{"compound": "orthorhombic carbon diselenide", "space_group": "Pnma, #62", "method": "rVV10", "average volume per atom [Å3/atom]": 28.1}